Crystal  Space group  System  Method  Result
UCuSi  P63/mmc  -  r2SCAN  largest atomic moment 2.43 μB; size of the spin polarisation at Fermi level 95 %
rhombohedral ZnSi₄P₄Br₂  No. 166  -  r2SCAN+rVV10  density 3.21 g/cm³; energy above competing phases 39 meV/atom; cohesive energy 3.84 eV/atom
rhombohedral SnPbCa₂O₆  No. 146  non-spin-polarized  r2SCAN  energy of formation -2.22 eV per atom
hexagonal Be₃MgO₄  No. 186  -  r2SCAN  volume 8.0 Å³ per atom
tetragonal GaInCdTe₄  No. 82  -  HSE06+D3  calculated least direct gap 1.89 eV; density 6.03 g/cm³; energy above competing phases -6 meV/atom
monoclinic Bi₃GaCs₆  No. 11  -  r2SCAN+rVV10  shear modulus 8 GPa; Young's modulus 20 GPa
tetragonal NiZr₂Sb₃  No. 115  non-spin-polarized  r2SCAN  bulk modulus 103 GPa
tetragonal MoTiBr₆  No. 84  -  r2SCAN+U+rVV10  largest altermagnetic splitting 0.47 eV; mean altermagnetic splitting 0.124 eV; lead of the best altermagnetic order over the best other 0.1 meV per magnetic atom